Simulation summary

[r2SCAN+rVV10 with HSE06 band edges] film of CaF2 (111) on HfSiO4 (100): ΔEv (CaF2 relative to HfSiO4) = -1.19 eV, ΔEc (CaF2 relative to HfSiO4) = 1.01 eV
[r2SCAN+rVV10 with HSE06 band edges] film of Fe2O3 (0001) on ZnGeO3 (0001): ΔEv (Fe2O3 relative to ZnGeO3) = 1.37 eV, ΔEc (Fe2O3 relative to ZnGeO3) = 0.351 eV
[r2SCAN+rVV10 with HSE06 band edges] film of RbCaF3 (100) on GeAsSe (001): ΔEv (RbCaF3 relative to GeAsSe) = -2.51 eV, ΔEc (RbCaF3 relative to GeAsSe) = 3.93 eV
[r2SCAN+rVV10 with HSE06 band edges] film of cubic CdS (110) on InN (11-20): ΔEv (CdS relative to InN) = -0.247 eV, ΔEc (CdS relative to InN) = 1.18 eV
[r2SCAN+rVV10 with HSE06 band edges] film of ZnO (10-10) on AlN (10-10): ΔEv (ZnO relative to AlN) = -0.379 eV, ΔEc (ZnO relative to AlN) = -3.50 eV; vs experiment: the interface of AlN with ZnO: valence band offset = 0.4 eV (in size, film, ZnO grown by plasma-enhanced MBE, XPS), conduction band offset = 3.29 eV (in size, XPS)
[r2SCAN+rVV10 with HSE06 band edges] film of BaMoO4 (001) on BaSb2O6 (10-12): ΔEv (BaMoO4 relative to BaSb2O6) = 0.00427 eV, ΔEc (BaMoO4 relative to BaSb2O6) = 0.664 eV
[r2SCAN+rVV10 with HSE06 band edges] I-42d CuAlS2(101) on C2221 Y3TaO7(110), fit 2: ΔEv (CuAlS2 relative to Y3TaO7) = 2.20 eV, ΔEc (CuAlS2 relative to Y3TaO7) = 0.274 eV
[r2SCAN+rVV10 with HSE06 band edges] P42/nmc ZrO2(101) on C2221 Y3TaO7(110): ΔEv (ZrO2 relative to Y3TaO7) = -0.567 eV, ΔEc (ZrO2 relative to Y3TaO7) = 0.0599 eV